We ran r²SCAN on an H atom (neighbours In at 1.81 Å (which has 4 O), In at 2.02 Å (3 O); nearest O at 2.45 and 2.69 Å) at an O vacancy holding one H (charge 0; as H on metal; the missing O was bonded to 3 In; nearest metals In at 1.7 Å, Zn at 2.4 Å, In at 2.5 Å, Zn at 2.5 Å and Zn at 3.2 Å) in amorphous In-Zn oxide (In:Zn = 2:1) (remark: a learned potential made the glass; the structure isn't a minimum in HSE06; it may ionize in a larger cell; this form is never the stable one in HSE06) and found that its spin-up minus spin-down s-electron count in the atomic PAW sphere is 0.048 electrons.
When CaSn3 in Pm-3m (r2SCAN structure) is calculated with PBEsol + Boltzmann transport with a constant mean free path (remark: the same calculation in r2SCAN missed its lab check; the lattice has imaginary phonons at 295 K in one or more functionals), the weak-field ordinary Hall coefficient at 295 K is 2.87 ×10⁻¹⁰ m³/C.
When a recoiling Hf atom in HfO2 (monoclinic baddeleyite structure, axes a < b < c, β = 99°, bonded to 7 O, 192-atom cell at 0 K, kicked along [1 0.27 -0.19], 39° from pointing at a bonded neighbour, on a line that passes 0.9 Å from the O atom 4.3 Å ahead) is calculated with r2SCAN molecular dynamics, the maximum kinetic energy of any atom other than the PKA at a recoil energy of 35.7 eV is 2.2 eV.
When V_N in N2 O1 Si2 in Cmc21, No. 36 (charge -2, spin 1/2, about C1 symmetry, nucleus: Si with 1 O at 1.69 Å, 2 N at 1.77 to 1.80 Å and 1 Si at 2.37 Å, 2.37 Å from the atom with the most spin) is calculated with DD-PBE0 on HSE06 geometries, the N↑ − N↓ in the atom's Voronoi cell is 0.177 electrons.
We ran RPBE//r2SCAN+rVV10 on the reaction SiH3CH3(g) → SiH2CH3* + H* (dissociative adsorption) at the two atoms of one dimer (bare Si and bare Si) on clean Si0.25Ge0.75(001)-2×1, strained to the lattice of Si (−3.0%) (2.36 nm² cell) (remark: r2SCAN+rVV10 missed its lab check on barriers; one random arrangement of the alloy) and found that its activation barrier from the adsorbed state is 0.39 eV, its E_TS − E(separated reactants) is 0.42 eV, its reverse barrier is 1.91 eV and its energetic span of the reaction path (largest rise from any state to a later one) is 0.42 eV.
We ran transition-state theory on r2SCAN+rVV10 on the reaction HfCp(NMe2)3 → C11H22HfN3* + H* (by C-H scission; HfCp(NMe2)3 = (cyclopentadienyl)tris(dimethylamido)hafnium) at a full inhibitor layer of octylphosphonic acid (bound by OctPO3H2 → PC8H18O3* + ½ H2; 5.4 per nm²) on bare W(110) (1.48 nm² cell, gas at 10 Pa) (remark: not checked against measurements; a surface atom is drawn up, over an unknown barrier; from a constrained structure, not a true saddle; the final products' energy is unknown; with estimated vibrations) and found that its log10 of net reaction events per site per second at 150 °C, disregarding competing reactions is -137.3, its log10 of net reaction events per site per second at 250 °C, disregarding competing reactions is -112.4 and its log10 of net reaction events per site per second at 350 °C, disregarding competing reactions is -95.5.
When a surface Ti atom (bonded to H and 8 Si, and to C and Ru of the adsorbate; level with the adsorbate-free surface's top heavy atom; one of 2 alike) beside intact adsorbed RuCp2 on TiSi2(001) (Strukturbericht C54, clean surface) (coverage 0.64 per nm²) is calculated with r2SCAN ΔSCF on r2SCAN+rVV10 geometries (remark: its lab check passed, but had no case like this; the thin slab distorts; the surface is metastable, as it has a lower form; partly dissociated, with a bond stretched by over 18%; its calibration, in a metal, may not carry over), the Fermi-referenced Ti 2p3/2 XPS binding energy calibrated to a single measured peak is 453.88 eV.
We ran r2SCAN+rVV10//rev-vdW-DF2 on Al(CH3CH(CH2)CH3)Cp adsorbed on Al/Co-terminated CoAl(110) (remark: the same calculation in rev-vdW-DF2 missed its lab check; the program warned about an electronic state; the slab's lower magnetic state isn't used) and found that its formation energy w.r.t. Al(s) + CH4(g) + H2(g) is 5.99 eV.
We ran LDA on perovskite SrTiO3 ((111) film at -3% biaxial strain, space group C2/m, pseudocubic axes a ≤ b ≤ c, single domain at 0 K and fixed strain) (remark: the same calculation in r2SCAN+rVV10 missed its lab check; functionals disagree over twofold along one direction; omits the quantum motion that keeps real SrTiO3 non-polar) and found that its smallest principal value of the zero-frequency dielectric tensor is 117, its intermediate principal static relative permittivity is 143 and its largest principal component of the total (electronic + ionic) static dielectric tensor is 186.
When Si–Ge oxidation by H2O2(aq) in SiGe modeled as the Si(SiH3)2(OH)-GeH3 cluster (3 further explicit waters, etchant at 1 mol/L, multistep oxidation) is calculated with ωB97M-V/SMD//B3LYP-D4 (remark: this method missed its lab check), the ΔG_RC relative to isolated reactants (T = 25 °C) is 17.0 kJ mol⁻¹, the ΔG for forming the first intermediate, an adduct, from the separate reactants at 25 °C is 76.0 kJ mol⁻¹, the relative free energy of the second transition structure (H transfer) at 25 °C, with the sum of the isolated reactants set to zero is 79.8 kJ mol⁻¹, the second-intermediate free energy referenced to the free reactants (adduct, 25 °C) is 73.5 kJ mol⁻¹, the Gibbs energy of the third transition state relative to the separated reactants (Ge-O forms, Si-Ge breaks, O-O breaks and 2 H transfers, 25 °C) is 92.1 kJ/mol and the Gibbs energy ΔG of the post-reactive complex relative to the reactants at infinite separation (25 °C) is -427.7 kJ mol⁻¹.
When O substituting for Te in free-standing monolayer 2H-MoTe2 is calculated with rev-vdW-DF2 (remark: a lower bound, as the guest's own compounds aren't counted; not checked against measurements), the neutral defect formation energy (Mo-rich, O from O2 gas) is -2.22 eV and the neutral defect formation energy (Te-rich, O from O2 gas) is -1.95 eV.
We ran transition-state theory on optB88-vdW//r2SCAN+rVV10 on the reaction Hf(NMe2)4 → C8H23HfN4* + H* (by C-H scission; Hf(NMe2)4 = tetrakis(dimethylamido)hafnium) at a full inhibitor layer of butanal (bound by butanal → C4H7O* + ½ H2; 5.9 per nm²) on clean Mo(110) surface (1.54 nm² cell, gas at 10 Pa) (remark: not checked against measurements; a higher saddle may lie on the way; a product has no bond to the surface, and might desorb; with estimated vibrations) and found that its common logarithm of the rate coefficient for the reverse process (per second) at 250 °C is -6.8.
We ran scalar-relativistic ωB97M-V on the Al–Mn pair (neutral atoms, isolated) (lowest electronic state found, relative to the separate atoms) (remark: not checked against measurements) and found that its pair interaction energy at an interatomic distance of 0.45 Å is 909.1 eV, its pair interaction energy at an interatomic distance of 0.5 Å is 670.8 eV, its pair interaction energy at an interatomic distance of 0.6 Å is 393.0 eV, its pair interaction energy at an interatomic distance of 0.7 Å is 248.0 eV, its pair interaction energy at an interatomic distance of 0.8 Å is 159.1 eV and its pair interaction energy at an interatomic distance of 0.9 Å is 99.49 eV.
We ran r2SCAN+rVV10 on rescaled rev-vdW-DF2 geometries on substitutional Mo on one Si site 2.7 Å below the Si-terminated IrSi(011) surface (axes b < a < c) (remark: the same calculation in rev-vdW-DF2 missed its lab check on pure metals; a whole plane shifted sideways, so it may depend on the slab's size) and found that its E_f(Mo_Si) with respect to solid Mo and Si is 2.11 eV.
We ran HSE06 on P_Al in Al1 Sb1 (remark: spin-orbit coupling matters here, and is left out) and found that its (2+/1+) defect level above the top of the valence band is 0.33 eV, its (2+/1+) defect level below the bottom of the conduction band is 1.43 eV, its (1+/0) defect level above the top of the valence band is 0.73 eV, its (1+/0) defect level below the bottom of the conduction band is 1.03 eV, its (0/1-) defect level above the top of the valence band is 1.60 eV and its (0/1-) defect level below the bottom of the conduction band is 0.16 eV.
We ran PBE0-D3(BJ)/SMD//B3LYP-D4 with 12 explicit outer waters on NCS⁻ binding to [In(H2O)6]³⁺ in water (giving [In(NCS)(H2O)5]²⁺ + H2O) (ligand, in any protonation state: thiocyanate) (remark: the same calculation in ωB97M-V/SMD missed its lab check; the method's mean absolute error on like measurements is 2.2 log units) and found that its log10 of the complex formation constant at 25 °C is 3.7.
When an O atom (bonded to 1 In, 1 Ga and 2 Zn at 1.82 to 2.54 Å) in amorphous In-Ga-Zn oxide (In:Ga:Zn = 1:1:2) (defect-free, quenched sample 6) is calculated with r2SCAN with semicore states (remark: such values missed their lab check; a learned potential made the glass; the sign means little, as η is near 1), the C_Q (e²qQ/h) of ¹⁷O is -2.89 MHz.
We ran r2SCAN+rVV10//rev-vdW-DF2 on Ir(MeCp)(chd) adsorbed on Ir(111) precovered with 5.6 CO per nm² (1.61 nm² cell, chd: 1,3-cyclohexadiene) (remark: the same calculation in rev-vdW-DF2 missed its lab check on clean surfaces; includes a transfer of charge that depends on the cell, and is probably overstated; it binds differently on the clean surface) and found that its change in adsorption energy relative to the clean surface (positive = weaker binding) is 0.38 eV.
We ran r²SCAN on amorphous Si3N4 with one added Pb atom (charge 0, mean over cells' lowest sites) (remark: this method missed its lab check; a learned potential made the glass; the guest binds to a flaw of the glass in some cells) and found that its shortest Pb–X distance (X = any atom) is 2.37 Å.
When GaMe3 adsorbed on hydroxylated bixbyite In2O3(111), with 3.4 bridging OH per nm² (coverage 0.56 per nm², intact) is calculated with ωB97M-V//r2SCAN+rVV10 (remark: not checked against measurements; at best metastable, as a reacted form is lower in r2SCAN+rVV10), the adsorption energy, negative when adsorption is favourable is -1.54 eV.
We ran DD-RSH-CAM on Cu on Be's site in wurtzite BeO in P63mc (remark: less sure for a partly filled d or f shell; the host's gap may be too wide; this method missed its lab check) and found that its (1+/0) defect level above the top of the valence band is 1.87 eV, its (1+/0) defect level below the bottom of the conduction band is 9.80 eV, its (0/1-) defect level above the top of the valence band is 6.60 eV, its (0/1-) defect level below the bottom of the conduction band is 5.07 eV, its (1-/3-) defect level above the top of the valence band is 10.90 eV and its (1-/3-) defect level below the bottom of the conduction band is 0.77 eV.
When Pt_i in Mg1 O1 (with the pure elements as reservoirs) is calculated with HSE06 (remark: a lower state may be missing; the guest may have taken a host atom's site; a hybrid suits this metal reservoir poorly; not checked against measurements), the formation energy (charge +4, Fermi level at VBM) is 3.40 eV.
When the ring opening of adsorbed cyclo[SiSiSi] to adsorbed SiSiSi on Ru(10-15) is calculated with r2SCAN+rVV10//rev-vdW-DF2 (remark: the same calculation in rev-vdW-DF2 missed its lab check; an adsorbate's atoms are at most weakly bonded to each other), the E_a from the adsorbed reactant is 1.04 eV.
We ran r2SCAN+rVV10 on octafluorocyclobutane adsorbed on bare Cu(111) (coverage 1.14 per nm², intact) (remark: this method missed its lab check) and found that its adsorption energy, negative when adsorption is favourable is -0.39 eV.